compound, symmetry, theory, remark, E_surf [J m⁻²]
(1-10) triclinic Lu17Al6OsO36 surface, P1, r2SCAN, may be polar, 1.55